Simulation summary

With rev-vdW-DF2, we obtain for Ag_2 cluster on the bare buckled-dimer Si(100) surface in its p(2×2) cell (most stable structure located, not reacted with the substrate) (remark: the same calculation in r2SCAN+rVV10 missed its lab check; may include a change of the surface itself) a binding energy per atom against isolated adatoms (positive if bound) of 0.09 eV, an energy to detach one atom as an isolated adatom of 0.17 eV, an energy per atom relative to the bulk metal of 0.29 eV and a binding energy per atom against free atoms (positive if bound) of 2.48 eV. With RPBE, we obtain for a 2-atom palladium nucleus on the clean TiN(100) surface (most stable structure located, not reacted with the substrate) (remark: the same calculation in r2SCAN+rVV10 missed its lab check) a binding energy per atom against isolated adatoms (positive if bound) of 0.24 eV, an energy to detach one atom as an isolated adatom of 0.48 eV and a binding energy per atom against free atoms (positive if bound) of 2.09 eV. Calculations on Sn_4 cluster on α-cristobalite SiO2(101) functionalized with F at 4.9 per nm² (most stable structure located, not reacted with the substrate) with rev-vdW-DF2 (remark: the same calculation in r2SCAN+rVV10 missed its lab check; the flat form isn't level) yield a binding energy per atom against isolated adatoms (positive if bound) of 2.13 eV, an energy to detach one atom as an isolated adatom of 3.32 eV and an energy to split into adsorbed clusters of 2 and 2 atoms of 3.76 eV. With rev-vdW-DF2, we obtain for a 2-atom Ti cluster on graphene (lowest form found, unreacted with the surface) (remark: the same calculation in r2SCAN+rVV10 missed its lab check) a binding energy per atom against isolated adatoms (positive if bound) of 0.95 eV, an energy to detach one atom as an isolated adatom of 1.90 eV, an energy per atom relative to the bulk metal of 2.65 eV and a binding energy per atom against free atoms (positive if bound) of 2.73 eV. With r2SCAN+rVV10, we obtain for Au cluster with 2 atoms on Ru(0001) (most stable structure located, not reacted with the substrate) (remark: this method missed its lab check; the program warned about an electronic state) a binding energy per atom against isolated adatoms (positive if bound) of 0.05 eV, an energy to detach one atom as an isolated adatom of 0.11 eV, an energy per atom relative to the bulk metal of 0.01 eV and a binding energy per atom against free atoms (positive if bound) of 3.81 eV. With r2SCAN+rVV10, we obtain for a cluster of 5 Mn atoms on the clean (100) surface of distorted cubic TaN (most stable structure located, not reacted with the substrate) (remark: this method missed its lab check; rests on an intact structure that is metastable against reacting with the surface; the slab's magnetism may be an artefact; a soft, vacancy-free slab, unlike the real crystal) a binding energy per atom against isolated adatoms (positive if bound) of 0.68 eV, an energy to detach one atom as an isolated adatom of 0.99 eV and an energy to split into adsorbed clusters of 3 and 2 atoms of 0.70 eV. Calculations on the α-Al2O3(0001)-supported Rh_3 cluster (bare support) (most stable structure located, not reacted with the substrate) with rev-vdW-DF2 (remark: the same calculation in r2SCAN+rVV10 missed its lab check) yield a binding energy per atom against isolated adatoms (positive if bound) of 1.09 eV, an energy to detach one atom as an isolated adatom of 1.87 eV, an energy per atom relative to the bulk metal of 2.72 eV and a binding energy per atom against free atoms (positive if bound) of 3.39 eV. With r2SCAN+rVV10, we obtain for a 2-atom Rh cluster on a free monolayer of MoS2, with one top S in 16 missing (lowest form found, unreacted with the surface) (remark: this method missed its lab check; each separated part has a vacancy of its own) a binding energy per atom against isolated adatoms (positive if bound) of -0.61 eV and an energy to detach one atom as an isolated adatom of -1.22 eV. Calculations on a 3-atom platinum nucleus on the clean GaAs(110) surface (minimum-energy geometry found, adsorbate–surface reaction allowed) with PBEsol (remark: the same calculation in r2SCAN+rVV10 missed its lab check; it reacts with the surface, and a lower structure may well be missing) yield a binding energy per atom against isolated adatoms (positive if bound) of 0.56 eV and an energy per atom relative to the bulk metal of 0.22 eV.